| Crystal | Case | Theory | Remark | Gibbs free energy change for the reaction at 25 °C [kJ mol⁻¹] |
|---|---|---|---|---|
| solution-phase reaction CH3C(O)OOH + SiH(GeH3)(SiH3)2 → CH3COOH + Si(OH)(GeH3)(SiH3)2 (solvent: water) | undissociated species, c = 1 mol/L, pure H2O as implicit solvent only | r2SCAN-D4/SMD//B3LYP-D4 | checked against only a few measurements | -383.0 |